Hg2SnPb3Te6 (P3m1); AM05; volume: 31 Å^3/atom
ZnHgMg2SeTe3 (Pmm2); PET-OMat-S (machine-learned potential); volume: 32 Å^3/atom